Simulation summary

the gas-phase abstraction Sc(N(CH3)2)3 + CH3 → Sc(CH3NCH2)(N(CH3)2)2 + CH4; ωB97X-D3(BJ); Hirshfeld charge on the Sc in the first product 0.60 e; C-H distance (new bond in the second product) 1.10 Å; C-H Mayer bond order (new bond in the second product) 1.00; Hirshfeld charge on the C in the second product -0.17 e